First-principles data

diffusion of the pair of substitutional As and a vacancy on Si sites along the Σ5 (310)[001] symmetric tilt grain boundary in diamond-cubic Si, charge state of the defect: 0 by DD-PBE0 (remark: not checked against measurements) → energy of segregation of the defect from the Si bulk (negative when exothermic) -1.01 eV